Calculations on Sb3As5O12 [P1] with rSCAN yield a CBM effective mass of 1.01 m_e. Calculations on a 2D slab of Sb2SeTe2 [R3m] (number of layers: 1) with DFT-LDA yield a CBM effective mass of 0.10 m_e. Calculations on MgCd3S4 [Pm-3m] with GGA-PBE (remark: doubtful: the gap is so narrow that the bands may be inverted) yield a CBM effective mass of 0.21 m_e. Calculations on ordered Sn0.1Ge0.1Si0.8 [P1] with AM05 (remark: doubtful) yield a CBM effective mass of 0.26 m_e.